| Crystal | System | Method | Remark | E_t − E_v (+1/0), a-Hf₀.₅Zr₀.₅O₂ [eV] |
|---|---|---|---|---|
| oxygen vacancy near the a-Hf₀.₅Zr₀.₅O₂/a-SiO₂ interface | 1.2 Å into the amorphous Hf0.5Zr0.5O2 from interface 1 | HSE06 hybrid DFT | one site in one model; a metastable level; this method missed its lab check | 3.77 |